Task: estimate the r2SCAN meta-GGA result for a Ga atom (bonded to 4 O; 3.51 Å from the defect) at an O vacancy (charge +2; the missing O was bonded to 1 In and 2 Ga; nearest metals In at 2.3 Å, Ga at 2.5 Å, Zn at 2.9 Å, Ga at 3.1 Å and Ga at 3.5 Å) in low-density amorphous InGaZnO4 (5.53 g/cm³) (remark: such values missed their lab check; a learned potential made the glass).
Answer: ⁷¹Ga C_Q 12.3 MHz and electric-field-gradient (EFG) asymmetry η 0.34